Simulation summary

Al(MeCp)I adsorbed on Al/Sc-terminated Al3Sc(111)
functional: rev-vdW-DF2
remark: an adsorbate has partly split
aluminum–iodine bond length in the adsorbate: 3.09 Å